ScTeI (space group Pmmn) (carriers: electrons) was studied in a model fitted to full electron-phonon transport (PBEsol, on bands fitted to HSE06's, with spin-orbit coupling), where its maximum power factor S²σ with electrons as carriers equals 6 μW/(cm K²).
Within a model fitted to full electron-phonon transport (PBEsol, on bands fitted to HSE06's), BeAl2C2 (space group P-4m2) (carriers: electrons) is found to have a maximum power factor S²σ with electrons as carriers of 33 μW/(cm K²).
Within a model fitted to full electron-phonon transport (PBEsol, on bands fitted to HSE06's), Th3P4-type titanium(IV) nitride (carriers: electrons) is found to have a maximum power factor S²σ with electrons as carriers of 25 μW/(cm K²).
Within a model fitted to full electron-phonon transport (PBEsol, on bands fitted to HSE06's), 1T-germanium disulfide (space group P-3m1) (carriers: electrons) is found to have a maximum power factor S²σ with electrons as carriers of 15 μW/(cm K²).